Calculated properties

O diffusion in fcc Ir (bulk) / RPBE (remark: the same calculation in r2SCAN missed its lab check) / energy difference between substitutional O and the most stable state of O there: 0.00 eV / interstitial oxygen energy relative to the most stable oxygen state there: 0.42 eV
O diffusion in fcc Au (bulk) / r²SCAN (remark: this method missed its lab check) / energy difference between substitutional O and the most stable state of O there: 0.04 eV / interstitial oxygen energy relative to the most stable oxygen state there: 0.00 eV
interphase-boundary diffusion of O along coincidence-matched Ir(111)/N-terminated WC-prototype TaN(0001), commensurate 16:13 interface supercell, rotated 13.9°, TaN strained 2.7%/2.7% / r²SCAN (remark: this method missed its lab check; an idealized interface) / energy difference between substitutional O and the most stable state of O there: 0.60 eV
O bulk diffusion in Ta (bcc) / RPBE (remark: the same calculation in r2SCAN missed its lab check) / energy difference between substitutional O and the most stable state of O there: 1.92 eV / interstitial oxygen energy relative to the most stable oxygen state there: 0.00 eV